Calculated properties

RbLi₂AcSb₂ in P3̄m1 / r2SCAN+rVV10 / ΔEf -1.0 eV atom⁻¹
TaFe₄Ir in F4̄3m / r²SCAN / intensity reflection coefficient at 450 nm 58 % / intensity reflection coefficient at 550 nm 60 % / intensity reflection coefficient at 633 nm 60 % / intensity reflection coefficient at 650 nm 60 %